SnCdS$_{2}$ [P4/mmm, No. 123] by r2SCAN+rVV10 -> E$_{f}$ -0.62 eV/atom
L12 Ni3Fe [Pm-3m], -3% uniaxial strain along [110] by OFR2 -> calculated bandgap 0.00 eV
Sr3S2Se [P-3m1] by LDA -> m$_{e}$* 0.36 mₑ
BaSe$_{2}$O$_{6}$ [R3, No. 146] by r2SCAN+D3(BJ) -> highest Gamma-point phonon wavenumber of the calculated cell 899.8 cm⁻¹
ZnMgSr$_{2}$ [P4/mmm, No. 123], +2.25% shear strain between [100] and [001] by r2SCAN -> lowest optical-branch frequency at the BZ center (negative for an imaginary mode) 77.88 cm⁻¹
AlAgY [P$\bar{6}$2m, No. 189], on the lattice of YCuAl by PBEsol -> DOS within ~0.2 eV of E$_{F}$ 0.443 states/eV per atom
MgCa$_{4}$Te$_{5}$ [Immm, No. 71], +1% biaxial strain in the (001) plane by LDA -> elastic strain energy 1.673 meV atom⁻¹, mean in-plane stress σ$_{∥}$ (positive = tensile) 0.897 GPa
PCl$_{3}$ [P$\bar{1}$, No. 2] by PBE0 -> calculated bandgap 5.27 eV